Relaxed structures from a DFT study of interstitial Zn at the Al core of the 30° Shockley partial in AlAs (F-43m)

They can include metastable forms and reference structures, such as a clean host or a free molecule. Learned potentials proposed many of the starting structures, and made any amorphous part.

The defect in the perfect supercell (Al288As288Zn, charge +2), relaxed in r2SCAN:
577
Lattice="20.8685 -19.675 0 20.8685 19.675 0 0 0 16.0646" pbc="T T T"
As 20.869 -17.215 0
Al 23.189 -16.399 0
As 16.234 -13.93 0
As 23.183 -13.94 0
Al 18.553 -13.113 0
Al 25.5 -13.13 0
As 11.594 -10.656 0
As 18.55 -10.655 0
As 25.491 -10.669 0
Al 27.807 -9.885 0
Al 13.913 -9.836 0
Al 20.866 -9.837 0
As 13.912 -7.378 0
As 20.864 -7.378 0
As 27.718 -7.416 0
Al 9.277 -6.559 0
Al 16.23 -6.558 0
Al 23.176 -6.555 -0.001
Al 29.977 -6.617 0.002
As 9.276 -4.1 0
As 16.231 -4.099 0
As 23.184 -4.098 0
As 30.162 -4.11 0
As 37.123 -4.09 0
Al 4.643 -3.28 0
Al 11.594 -3.282 0
Al 18.547 -3.279 0
Al 25.493 -3.269 0
Al 32.461 -3.096 0.001
As 4.638 -0.821 0
As 11.594 -0.821 0
As 18.548 -0.82 0
As 25.501 -0.816 0
As 39.422 -0.814 0
As 32.464 -0.701 0
Al 0.01 0.004 0
Al 6.958 -0.004 0
Al 13.912 -0.005 0
Al 20.864 0.001 0
Al 27.811 0.009 0
Al 34.821 0.035 0
As 6.955 2.457 0
As 13.912 2.457 0
As 20.868 2.46 0
As 27.823 2.462 0
As 34.787 2.479 0
Al 9.273 3.268 0
Al 16.231 3.272 0
Al 23.184 3.281 0
Al 30.137 3.29 0
Al 37.111 3.292 0
As 9.271 5.733 0
As 16.234 5.736 0
As 23.188 5.739 0
As 30.143 5.743 0
Al 11.593 6.522 0
Al 18.555 6.552 0
Al 25.506 6.559 0
Al 32.463 6.563 0
As 11.592 8.994 0
As 18.555 9.015 0
As 25.508 9.017 0
Al 13.899 9.801 0
Al 20.877 9.835 0
Al 27.827 9.839 0
As 13.894 12.31 -0.001
As 20.873 12.295 0
As 27.826 12.297 0
Al 16.261 13.141 0
Al 23.196 13.117 0
As 23.19 15.576 0
Al 18.585 16.409 0
Al 19.713 -16.395 2.009
As 19.708 -13.937 2.008
As 26.665 -13.937 2.008
Al 15.074 -13.112 2.009
Al 22.027 -13.119 2.009
As 15.072 -10.655 2.008
As 22.024 -10.659 2.009
As 28.984 -10.656 2.012
Al 10.435 -9.836 2.008
Al 17.39 -9.836 2.008
Al 24.338 -9.844 2.013
As 10.435 -7.378 2.008
As 17.389 -7.378 2.008
As 24.328 -7.382 2.012
As 31.312 -7.367 1.995
Al 12.754 -6.559 2.008
Al 19.705 -6.557 2.009
Al 26.628 -6.55 2.04
As 5.798 -4.1 2.008
As 12.753 -4.1 2.008
As 19.708 -4.099 2.008
As 26.665 -4.096 2.003
As 33.614 -4.11 1.993
Al 8.118 -3.281 2.008
Al 15.071 -3.281 2.008
Al 22.022 -3.276 2.009
Al 28.973 -3.271 2.042
Al 35.977 -3.27 1.997
As 1.162 -0.819 2.008
As 8.116 -0.821 2.008
As 15.071 -0.821 2.008
As 22.025 -0.819 2.008
As 28.982 -0.82 2.004
As 35.939 -0.819 2.011
Al 3.483 0 2.008
Al 10.435 -0.006 2.008
Al 17.389 -0.003 2.008
Al 24.338 0.006 2.009
Al 31.282 0.034 2.041
Al 38.27 0.005 2.01
As 3.479 2.459 2.008
As 10.434 2.457 2.008
As 17.391 2.458 2.008
As 24.345 2.462 2.008
As 31.301 2.479 2.012
As 38.259 2.46 2.008
Al 5.799 3.275 2.009
Al 12.753 3.268 2.009
Al 19.708 3.277 2.008
Al 26.661 3.283 2.009
Al 33.625 3.291 2.013
As 12.755 5.733 2.011
As 19.711 5.737 2.008
As 26.666 5.739 2.008
As 33.623 5.744 2.009
Al 8.116 6.546 2.01
Al 15.073 6.547 2.005
Al 22.03 6.557 2.008
Al 28.983 6.563 2.009
As 15.075 9.02 2.004
As 22.03 9.017 2.008
As 28.985 9.019 2.008
Al 10.438 9.8 1.998
Al 17.402 9.83 2.006
Al 24.351 9.837 2.008
As 17.39 12.293 2.004
As 24.349 12.296 2.008
Al 19.721 13.119 2.005
Al 26.669 13.116 2.008
As 19.715 15.576 2.011
Al 22.04 16.398 2.01
Al 33.704 -6.618 2.154
As 20.87 -17.215 4.016
Al 23.19 -16.397 4.016
As 16.232 -13.935 4.016
As 23.187 -13.937 4.016
Al 18.551 -13.115 4.017
Al 25.504 -13.122 4.017
As 11.594 -10.655 4.016
As 18.549 -10.657 4.016
As 25.504 -10.66 4.017
Al 13.913 -9.835 4.016
Al 20.865 -9.838 4.017
Al 27.817 -9.847 4.023
As 13.912 -7.378 4.016
As 20.862 -7.379 4.018
As 27.826 -7.383 4.016
Al 9.277 -6.559 4.016
Al 16.23 -6.558 4.017
Al 23.174 -6.557 4.022
Al 30.125 -6.537 4.04
As 9.275 -4.1 4.016
As 16.231 -4.099 4.016
As 23.186 -4.099 4.015
As 30.133 -4.092 4.033
As 37.097 -4.095 4.017
Al 4.643 -3.28 4.016
Al 11.594 -3.282 4.016
Al 18.547 -3.279 4.016
Al 25.498 -3.271 4.02
Al 32.434 -3.269 4.04
As 4.639 -0.821 4.016
As 11.594 -0.821 4.016
As 18.549 -0.82 4.016
As 25.502 -0.817 4.016
As 32.468 -0.819 4.015
As 39.422 -0.816 4.018
Al 0.008 0.003 4.016
Al 6.958 -0.004 4.016
Al 13.912 -0.005 4.017
Al 20.864 0.001 4.016
Al 27.815 0.005 4.02
Al 34.788 0.011 4.023
As 6.956 2.457 4.016
As 13.913 2.457 4.017
As 20.868 2.46 4.016
As 27.825 2.46 4.015
As 34.783 2.463 4.017
Al 9.274 3.27 4.016
Al 16.231 3.274 4.015
Al 23.184 3.281 4.016
Al 30.138 3.292 4.023
Al 37.104 3.285 4.017
As 9.273 5.734 4.018
As 16.232 5.739 4.014
As 23.188 5.739 4.016
As 30.143 5.745 4.018
Al 11.589 6.546 4.016
Al 18.552 6.554 4.015
Al 25.506 6.56 4.016
Al 32.463 6.564 4.017
As 11.589 9.019 4.017
As 18.552 9.016 4.015
As 25.508 9.017 4.016
Al 13.92 9.789 4.027
Al 20.875 9.836 4.015
Al 27.827 9.838 4.016
As 20.869 12.296 4.014
As 27.826 12.297 4.016
Al 16.28 13.127 4.026
Al 23.193 13.117 4.015
As 23.19 15.575 4.018
Al 18.561 16.404 4.016
As 13.97 12.257 4.105
Al 19.714 -16.393 6.024
As 19.71 -13.935 6.024
As 26.664 -13.94 6.025
Al 15.073 -13.113 6.024
Al 22.028 -13.117 6.024
As 15.072 -10.656 6.024
As 22.027 -10.658 6.024
As 28.981 -10.663 6.026
Al 10.435 -9.836 6.025
Al 17.39 -9.836 6.025
Al 24.342 -9.84 6.026
As 10.435 -7.378 6.024
As 17.389 -7.378 6.025
As 24.346 -7.38 6.023
As 31.301 -7.383 6.023
Al 12.753 -6.559 6.024
Al 19.705 -6.558 6.026
Al 26.658 -6.557 6.029
As 5.798 -4.1 6.025
As 12.753 -4.1 6.024
As 19.708 -4.099 6.024
As 26.659 -4.099 6.025
As 33.626 -4.095 6.022
Al 8.118 -3.281 6.024
Al 15.071 -3.281 6.024
Al 22.023 -3.276 6.024
Al 28.964 -3.265 6.044
Al 35.947 -3.266 6.029
As 1.161 -0.819 6.024
As 8.116 -0.821 6.024
As 15.071 -0.821 6.025
As 22.026 -0.819 6.024
As 28.983 -0.814 6.026
As 35.945 -0.814 6.026
Al 3.482 -0.001 6.024
Al 10.435 -0.005 6.024
Al 17.389 -0.002 6.023
Al 24.34 0.004 6.026
Al 31.299 0.007 6.029
Al 38.267 0.008 6.026
As 3.478 2.458 6.024
As 10.434 2.457 6.024
As 17.39 2.458 6.022
As 24.345 2.461 6.024
As 31.305 2.461 6.023
As 38.261 2.463 6.024
Al 5.797 3.274 6.024
Al 12.751 3.273 6.024
Al 19.708 3.277 6.024
Al 26.662 3.282 6.024
Al 33.623 3.286 6.026
As 12.752 5.738 6.024
As 19.71 5.738 6.023
As 26.666 5.739 6.024
As 33.623 5.741 6.024
Al 8.111 6.548 6.026
Al 15.074 6.541 6.027
Al 22.029 6.558 6.024
Al 28.983 6.563 6.026
As 15.08 9.004 6.034
As 22.029 9.017 6.023
As 28.984 9.019 6.025
Al 10.425 9.827 6.029
Al 17.4 9.831 6.025
Al 24.35 9.837 6.024
As 17.406 12.294 6.033
As 24.349 12.296 6.023
Al 19.727 13.119 6.027
Al 26.669 13.117 6.023
As 19.709 15.577 6.024
Al 22.034 16.398 6.024
Al 33.609 -6.549 6.057
As 20.87 -17.215 8.032
Al 23.19 -16.397 8.032
As 16.233 -13.934 8.032
As 23.186 -13.937 8.032
Al 18.552 -13.114 8.032
Al 25.503 -13.122 8.032
As 11.594 -10.657 8.032
As 18.55 -10.656 8.032
As 25.503 -10.66 8.032
Al 13.913 -9.836 8.032
Al 20.867 -9.837 8.032
Al 27.816 -9.844 8.032
As 13.912 -7.378 8.032
As 20.869 -7.378 8.032
As 27.821 -7.383 8.032
Al 9.276 -6.559 8.032
Al 16.229 -6.558 8.032
Al 23.184 -6.558 8.032
Al 30.129 -6.556 8.032
As 9.276 -4.1 8.032
As 16.231 -4.099 8.032
As 23.183 -4.099 8.032
As 30.144 -4.099 8.032
As 37.102 -4.096 8.032
Al 4.641 -3.279 8.032
Al 11.594 -3.282 8.032
Al 18.548 -3.279 8.032
Al 25.493 -3.274 8.032
Al 32.456 -3.265 8.032
As 4.638 -0.821 8.032
As 11.593 -0.821 8.032
As 18.549 -0.819 8.032
As 25.504 -0.818 8.032
As 32.466 -0.814 8.032
As 39.422 -0.817 8.032
Al 0.007 0.003 8.032
Al 6.958 -0.004 8.032
Al 13.911 -0.003 8.032
Al 20.864 0.001 8.032
Al 27.816 0.011 8.032
Al 34.785 0.011 8.032
As 6.956 2.457 8.032
As 13.911 2.459 8.032
As 20.867 2.46 8.032
As 27.824 2.464 8.032
As 34.783 2.464 8.032
Al 9.274 3.271 8.032
Al 16.232 3.269 8.032
Al 23.184 3.281 8.032
Al 30.143 3.282 8.032
Al 37.104 3.286 8.032
As 9.274 5.734 8.032
As 16.235 5.73 8.032
As 23.187 5.739 8.032
As 30.145 5.738 8.032
Al 11.59 6.548 8.032
Al 18.553 6.553 8.032
Al 25.506 6.559 8.032
Al 32.463 6.562 8.032
As 11.592 9.014 8.032
As 18.555 9.015 8.032
As 25.507 9.017 8.032
Al 13.91 9.825 8.032
Al 20.876 9.836 8.032
Al 27.826 9.839 8.032
As 13.922 12.29 8.032
As 20.879 12.295 8.032
As 27.825 12.297 8.032
Al 16.242 13.124 8.032
Al 23.198 13.118 8.032
As 23.187 15.576 8.032
Al 18.558 16.402 8.032
Al 19.714 -16.393 10.04
As 19.71 -13.935 10.04
As 26.664 -13.94 10.04
Al 15.073 -13.113 10.04
Al 22.028 -13.117 10.04
As 15.072 -10.656 10.04
As 22.027 -10.658 10.04
As 28.981 -10.663 10.038
Al 10.435 -9.836 10.04
Al 17.39 -9.836 10.04
Al 24.342 -9.84 10.039
As 10.435 -7.378 10.04
As 17.389 -7.378 10.04
As 24.346 -7.38 10.041
As 31.301 -7.383 10.042
Al 12.753 -6.559 10.04
Al 19.705 -6.557 10.038
Al 26.658 -6.557 10.036
Al 33.609 -6.549 10.006
As 5.798 -4.1 10.04
As 12.753 -4.099 10.04
As 19.708 -4.099 10.04
As 26.659 -4.099 10.039
As 33.626 -4.095 10.042
Al 8.118 -3.281 10.04
Al 15.071 -3.28 10.04
Al 22.023 -3.276 10.04
Al 28.964 -3.265 10.021
Al 35.947 -3.266 10.035
As 1.161 -0.819 10.04
As 8.116 -0.821 10.04
As 15.071 -0.821 10.04
As 22.026 -0.819 10.04
As 28.983 -0.814 10.039
As 35.945 -0.814 10.038
Al 3.482 -0.001 10.04
Al 10.435 -0.005 10.04
Al 17.389 -0.002 10.041
Al 24.34 0.004 10.039
Al 31.299 0.007 10.036
Al 38.267 0.008 10.038
As 3.478 2.458 10.04
As 10.434 2.457 10.04
As 17.39 2.458 10.042
As 24.345 2.461 10.04
As 31.305 2.461 10.041
As 38.261 2.463 10.04
Al 5.797 3.274 10.04
Al 12.751 3.273 10.04
Al 19.708 3.277 10.04
Al 26.662 3.283 10.04
Al 33.623 3.286 10.039
As 12.752 5.738 10.04
As 19.71 5.738 10.041
As 26.666 5.739 10.04
As 33.623 5.741 10.04
Al 8.111 6.548 10.038
Al 15.075 6.541 10.037
Al 22.029 6.558 10.041
Al 28.983 6.563 10.038
As 15.081 9.004 10.03
As 22.03 9.017 10.041
As 28.984 9.019 10.039
Al 10.425 9.827 10.035
Al 17.4 9.831 10.039
Al 24.35 9.837 10.041
As 17.407 12.293 10.03
As 24.349 12.296 10.042
Al 19.727 13.119 10.037
Al 26.669 13.117 10.041
As 19.709 15.577 10.04
Al 22.034 16.398 10.041
As 20.87 -17.215 12.048
Al 23.19 -16.397 12.048
As 16.232 -13.935 12.048
As 23.187 -13.937 12.048
Al 18.551 -13.115 12.048
Al 25.504 -13.122 12.047
As 11.594 -10.655 12.048
As 18.549 -10.657 12.048
As 25.504 -10.66 12.047
Al 13.913 -9.835 12.048
Al 20.865 -9.838 12.047
Al 27.817 -9.847 12.041
As 13.912 -7.378 12.048
As 20.862 -7.379 12.046
As 27.826 -7.383 12.049
Al 9.277 -6.559 12.048
Al 16.23 -6.558 12.048
Al 23.174 -6.557 12.041
Al 30.125 -6.536 12.025
As 9.276 -4.1 12.048
As 16.231 -4.099 12.048
As 23.186 -4.098 12.049
As 30.133 -4.092 12.032
As 37.097 -4.095 12.047
Al 4.642 -3.28 12.048
Al 11.594 -3.282 12.048
Al 18.547 -3.279 12.048
Al 25.498 -3.271 12.044
Al 32.435 -3.269 12.025
As 4.639 -0.821 12.048
As 11.594 -0.821 12.048
As 18.549 -0.82 12.048
As 25.502 -0.817 12.048
As 32.468 -0.819 12.049
As 39.422 -0.816 12.046
Al 0.008 0.003 12.048
Al 6.958 -0.004 12.048
Al 13.912 -0.005 12.048
Al 20.864 0.001 12.048
Al 27.815 0.005 12.044
Al 34.788 0.011 12.041
As 6.956 2.457 12.048
As 13.913 2.457 12.047
As 20.868 2.46 12.048
As 27.825 2.46 12.05
As 34.783 2.463 12.047
Al 9.274 3.27 12.048
Al 16.231 3.274 12.049
Al 23.184 3.281 12.048
Al 30.138 3.292 12.041
Al 37.104 3.284 12.047
As 9.273 5.735 12.046
As 16.232 5.738 12.05
As 23.188 5.739 12.048
As 30.143 5.745 12.046
Al 11.589 6.546 12.049
Al 18.552 6.554 12.049
Al 25.506 6.56 12.048
Al 32.463 6.564 12.047
As 11.589 9.019 12.047
As 18.552 9.016 12.049
As 25.508 9.017 12.048
Al 13.92 9.788 12.037
Al 20.875 9.836 12.049
Al 27.827 9.838 12.048
As 13.97 12.256 11.957
As 20.869 12.296 12.05
As 27.826 12.297 12.048
Al 16.281 13.126 12.037
Al 23.193 13.117 12.05
As 23.19 15.575 12.047
Al 18.561 16.404 12.049
Al 33.706 -6.619 13.909
Al 26.628 -6.55 14.025
Al 28.972 -3.271 14.023
Al 31.283 0.034 14.024
Al 19.713 -16.395 14.056
As 19.708 -13.937 14.056
As 26.665 -13.937 14.056
Al 15.074 -13.112 14.055
Al 22.026 -13.119 14.055
As 15.072 -10.655 14.056
As 22.024 -10.659 14.055
As 28.984 -10.656 14.053
Al 10.435 -9.836 14.056
Al 17.39 -9.836 14.056
Al 24.338 -9.844 14.052
As 10.435 -7.378 14.056
As 17.389 -7.378 14.056
As 24.328 -7.382 14.052
As 31.312 -7.367 14.07
Al 12.754 -6.559 14.056
Al 19.705 -6.557 14.055
As 5.798 -4.1 14.056
As 12.753 -4.1 14.056
As 19.708 -4.099 14.056
As 26.665 -4.096 14.061
As 33.614 -4.111 14.071
Al 8.118 -3.281 14.056
Al 15.071 -3.281 14.056
Al 22.022 -3.276 14.055
Al 35.977 -3.27 14.067
As 1.162 -0.819 14.056
As 8.116 -0.821 14.056
As 15.071 -0.821 14.056
As 22.025 -0.819 14.056
As 28.982 -0.82 14.061
As 35.939 -0.82 14.052
Al 3.483 0 14.056
Al 10.435 -0.005 14.056
Al 17.389 -0.003 14.056
Al 24.338 0.006 14.055
Al 38.27 0.004 14.054
As 3.479 2.459 14.056
As 10.434 2.457 14.056
As 17.39 2.458 14.056
As 24.345 2.462 14.056
As 31.301 2.479 14.052
As 38.259 2.46 14.056
Al 5.799 3.275 14.056
Al 12.753 3.268 14.055
Al 19.708 3.277 14.056
Al 26.661 3.283 14.056
Al 33.625 3.291 14.052
As 12.755 5.733 14.053
As 19.711 5.737 14.056
As 26.666 5.739 14.056
As 33.623 5.744 14.056
Al 8.116 6.546 14.054
Al 15.073 6.547 14.06
Al 22.03 6.557 14.056
Al 28.983 6.563 14.056
As 15.075 9.02 14.06
As 22.03 9.017 14.056
As 28.985 9.019 14.056
Al 10.438 9.8 14.067
Al 17.402 9.83 14.058
Al 24.351 9.837 14.056
As 17.39 12.293 14.06
As 24.349 12.296 14.057
Al 19.721 13.119 14.06
Al 26.669 13.116 14.056
As 19.715 15.576 14.053
Al 22.04 16.398 14.055
Zn 32.471 -5.732 16.059
